Simulation summary

Compound & Space group & System & Functional & Direction-averaged hole mass m$_h$ (harmonic mean) [m0] \\
\hline
InSb$_3$S$_2$Te$_4$ & P1, triclinic & isolated sheet, 1 monolayer & rVV10 & 0.466 \\